DFT results

We ran SevenNet-l3i5 (machine-learned potential) on TiCuAl4 (Amm2) and found that its isotropic shear modulus μ (Hill approximation) is 24.23 GPa, its Young's modulus (Voigt–Reuss–Hill average) is 67.21 GPa, its Poisson's ratio (Voigt–Reuss–Hill average) is 0.387, its longitudinal wave velocity of the polycrystalline aggregate is 5.730 km/s, its transverse elastic wave velocity in the polycrystal is 2.464 km/s and its θD^el is 334.6 K. When Ba1 H3 Sn3 Sr2 Tl3 (R3) is calculated with MACE-MPA-0 (machine-learned potential), the isotropic shear modulus μ (Hill approximation) is 16.89 GPa, the Young's modulus (Voigt–Reuss–Hill average) is 42.24 GPa, the single-crystal elastic constant C11 is 68.46 GPa, the single-crystal elastic constant C12 is 29.03 GPa, the single-crystal elastic constant C13 is 16.25 GPa and the single-crystal elastic constant C33 is 27.30 GPa.